DFT results

[VOF2(OH)2]2- in aqueous media, distorted trigonal bipyramidal, doublet by ωB97M-V/SMD//B3LYP-D4 with no outer waters => HOMO energy -8.478 eV, LUMO energy (may be a diffuse state) 0.969 eV, continuum solvation energy -917.6 kJ/mol, dipole moment (about the center of mass) 3.86 D
aqueous [VOF(OH)(H2O)3], distorted octahedral, doublet by ωB97M-V/SMD//B3LYP-D4 with no outer waters => HOMO energy -9.467 eV, LUMO energy (may be a diffuse state) 0.588 eV, continuum solvation energy -173.5 kJ/mol, dipole moment 10.49 D